When Ca on Hf's site next to W on Hf's site in monoclinic HfO2 (space group P21/c) is calculated with DFT-r2SCAN, the pair binding energy (positive if bound) for Ca_Hf^-2 + W_Hf^+2 → (Ca_Hf–W_Hf)^0 is 1.16 eV, the pair binding energy (positive if bound) for Ca_Hf^-2 + W_Hf^+1 → (Ca_Hf–W_Hf)^-1 is 0.66 eV, the pair binding energy (positive if bound) for Ca_Hf^-2 + W_Hf^0 → (Ca_Hf–W_Hf)^-2 is 0.17 eV and the pair binding energy (positive if bound) for Ca_Hf^-2 + W_Hf^-1 → (Ca_Hf–W_Hf)^-3 is -0.29 eV. We ran r2SCAN+rVV10 on the (310) facet of cubic Ca3AsBr3 (space group Pm-3m, cubic) (outermost layer Br (out of CaAsBr), subsurface a half layer of Ca2Br2, Br (out of CaAsBr) and Ca2Br2, from the bulk band edges) and found that its ionization potential (IP) is 4.83 eV.